DFT results

At the r2SCAN+rVV10 level, the etch step (*O)2Si(CH3)2 + HF(g) + NH3(g) → (*O)2SiF(CH3) + CH4(g) + NH3(g) (HF replacing CH3, with NH3 as the proton's relay) on amorphous SiO2 with a surface Si-CH3 density of 4.1 nm⁻² (Si site with initial bond lengths Si-O 1.64, 1.65 Å and Si-C 1.84, 1.85 Å, breaking the 1.84 Å bond, 1.45 nm² cell) (remark: one patch of a glass that a learned potential made; one site of one small amorphous model) shows a ΔE_ZPE, adsorbed reactant to TS of -0.03 eV, a ZPE correction to the transition-state energy relative to the separated reactants of 0.13 eV and a ZPVE correction to ΔE_coads of the two molecules in the pre-reaction state of 0.16 eV.
At the r2SCAN+rVV10 level, the etch step (*Si)GeH2Cl + HCl(g) → *SiH + GeH2Cl2(g) (HCl breaking the last Ge-Si back bond) on H/Si(111) at a coverage of one H on every top-layer Si atom (1.15 nm² surface cell) shows a ΔE_ZPE, adsorbed reactant to TS of -0.06 eV, a ZPE correction to the transition-state energy relative to the separated reactants of -0.02 eV, a ZPE correction to the reactant adsorption energy of 0.04 eV and a ZPE contribution to the overall reaction energy (reactants and products both separated) of 0.05 eV.